Within rev-vdW-DF2, RbScS2 (space group P63/mmc) is found to have a calculated Eg^dir of 2.474 eV.

HfCuAl (space group Immm) was studied in r2SCAN+SOC (remark: doubtful: it includes the strain energy of another functional's geometry), where its ΔHf equals -0.33 eV/atom.

Within GGA-PBEsol, InAl3Sb4 (space group Pmm2) (-1.6% uniaxial strain along [100]) is found to have a wavenumber of the lowest-lying optical phonon at the Brillouin zone centre (negative if imaginary) of 42.05 cm-1.

ordered NbAs0.5P0.5 (space group Pc) was studied in r²SCAN, where its shear sound speed (polycrystalline) equals 3.829 km/s and its Debye temperature ΘD from the average sound velocity equals 495.1 K.